First-principles data

Within r2SCAN+rVV10, Cmcm Pd3S(110) on P-4m2 InGaSb2(112) [zincblende (110)] (remark: this method failed a lab check: work of separation) is found to have a work of separation W<sub>sep</sub> of 2.19 J/m2.
AgMg(110) on TiAl-ended Ti3AlC(001) (antiperovskite structure) was studied in r2SCAN+rVV10, where its work of separation W<sub>sep</sub> equals 2.06 J/m2, its adhesion energy W<sub>ad</sub> (capped at twice the metal's surface energy) equals 2.06 J/m2, its Young–Dupré contact angle equals 27 ° and its interfacial distance equals 2.39 Å.
Within r2SCAN+rVV10, hexagonal ZrNi<sub>3</sub>(0001) grown on bcc Mo(111) is found to have a work of separation W<sub>sep</sub> of 3.94 J/m2, a shortest nearest-neighbour distance across the interface of 2.36 Å and a work function of the film minus that of the substrate of 0.71 eV.
Within r2SCAN+rVV10, rhombohedral PdCoO<sub>2</sub>(0001) grown on β-FeSi<sub>2</sub>(201) (remark: this method failed a lab check: work of separation) is found to have a work of separation W<sub>sep</sub> of 4.75 J/m2.
Within r2SCAN+rVV10, rhombohedral CaPtF<sub>6</sub>(01-12) grown on cubic Xe(111) is found to have a work of separation W<sub>sep</sub> of 0.10 J/m2, a shortest nearest-neighbour distance across the interface of 3.24 Å and an interfacial dipole energy of -0.21 eV.
Co(0001) on WO3(010) (monoclinic tungsten trioxide structure) was studied in r2SCAN+rVV10 (remark: this method failed a lab check: a work of adhesion's change between two substrates), where its work of separation W<sub>sep</sub> equals 1.00 J/m2, its adhesion energy W<sub>ad</sub> (capped at twice the metal's surface energy) equals 1.00 J/m2 and its Young–Dupré contact angle equals 127 °.
Within r2SCAN+rVV10, C2/m Sr2Ru3O10(110) on P63/mmc Ti2AlN(0001) is found to have a work of separation W<sub>sep</sub> of 8.63 J/m2, a shortest nearest-neighbour distance across the interface of 1.87 Å and a work function of the film minus that of the substrate of 0.49 eV.
C15 NdPt<sub>2</sub>(110) grown on trigonal Ag<sub>2</sub>F(10-10) was studied in r2SCAN+rVV10, where its work of separation W<sub>sep</sub> equals 2.75 J/m2, its shortest nearest-neighbour distance across the interface equals 2.23 Å and its work function of the film minus that of the substrate equals -1.99 eV.
orthorhombic SrBi<sub>2</sub>Ta<sub>2</sub>O<sub>9</sub>(100) grown on rock-salt NaH(100) was studied in r2SCAN+rVV10, where its work of separation W<sub>sep</sub> equals 0.85 J/m2, its shortest nearest-neighbour distance across the interface equals 1.94 Å and its interfacial dipole energy equals 1.62 eV.
tetragonal Mn<sub>2</sub>Au(110) grown on 1T-PdTe<sub>2</sub>(0001) was studied in r2SCAN+rVV10, where its work of separation W<sub>sep</sub> equals 1.54 J/m2, its shortest nearest-neighbour distance across the interface equals 2.65 Å and its work function of the film minus that of the substrate equals -0.12 eV.
Within r2SCAN+rVV10, Pt(111) on BaO-ended BaSnO3(001) (cubic perovskite structure) (remark: this method failed a lab check: a work of adhesion's change between two substrates) is found to have a work of separation W<sub>sep</sub> of 0.87 J/m2, an adhesion energy W<sub>ad</sub> (capped at twice the metal's surface energy) of 0.87 J/m2 and a Young–Dupré contact angle of 126 °.
P63/mmc Ti2AlC(0001) on Cmcm Ta3N5(001) was studied in r2SCAN+rVV10 (remark: this method failed a lab check: work of separation), where its work of separation W<sub>sep</sub> equals 4.93 J/m2.